Task: estimate the r2SCAN+U result for Na2CrF4 in P21/c.
Answer: compression modulus 51 GPa

Task: estimate the HSE result for La4RuSi5O18 in P1.
Answer: calculated minimum vertical gap between the valence and conduction bands 2.72 eV

Task: estimate the r2SCAN+rVV10 result for SrMg4Ag2 in P42/mnm.
Answer: compression modulus 45 GPa

Task: estimate the HSE result for PrCuSe2 in P21/c (remark: 4f levels left out).
Answer: calculated band gap Eg 1.6 eV